Computed values

amorphous Al$_{2}$O$_{3}$ film on amorphous InGaZn$_{4}$O$_{7}$, Zn atom (bonded to 3 O at 1.86 to 1.95 Å; 3.1 Å from the defect's centre; 1.6 Å into the amorphous InGaZn4O7 from the interface) at an O vacancy with 2 N in place of 2 O beside it (charge +3; spin moment 1 μB; 1.3 Å into the amorphous Al2O3 from the interface) in a stack | PBEsol ΔSCF on HSE06 geometries (remark: atoms' shifts narrowly missed their lab check; one small model of the interface; includes a wider rearrangement of the stack; atoms move off their sites) | Zn 2p chemical shift due to initial-state effects, relative to the same atom in the defect-free system 1.15 eV | final-state term of ΔE$_{B}$(Zn 2p) relative to the same atom in the defect-free model -0.25 eV